Calculations on an O atom (bonded to 2 In, 1 Ga and 1 Zn; 3.86 Å from the defect) at interstitial H (charge -1; as a hydroxyl; nearest metals Zn at 2.2 Å, In at 2.6 Å, Ga at 2.6 Å, In at 2.7 Å and In at 2.8 Å) in amorphous phase of InGaZnO<sub>4</sub> (3 K/ps quench) with HSE06 on r2SCAN geometries (remark: such values missed their lab check; a learned potential made the glass; metals trap two of the electrons, and in HSE06 such forms are almost never as stable as charge +1; includes a lasting rearrangement of the glass) yield a ¹⁷O quadrupole coupling constant (C_Q) of -2.80 MHz.